Simulation summary

* CuNi4La2B4 (C2/m): r2SCAN meta-GGA mean net atomic charge of La from Bader analysis 1.48 e, mean net atomic charge of Ni from Bader analysis -0.18 e, mean net atomic charge of Cu from Bader analysis -0.26 e, mean net atomic charge of B from Bader analysis -0.50 e
* RbBF4 (Pnma): GW (G0W0@r2SCAN) computed E_gap 13.46 eV
* Cu2YBr6 (C2/c): r2SCAN+U+rVV10 4d-projected electron count per Y site in the occupied bands 1.7, 3d-projected electron count per Cu site in the occupied bands 9.7, barycentre of the filled part of the Cu 3d band referenced to the valence band edge E_v -2.51 eV, 4p-projected electron count per Br site in the occupied bands 5.4, barycentre of the filled part of the Br 4p band referenced to the valence band edge E_v -2.15 eV
* GaFeY2 (P4/mmm): r2SCAN meta-GGA average interband dielectric loss factor ε″ over the 800–2500 nm band 26